Computed values

1. TaNi₅ [F4̄3m], under uniaxial strain of -1.2% in the [111] direction: DFT (r2SCAN) (remark: without LO-TO splitting) top optical phonon 466 cm⁻¹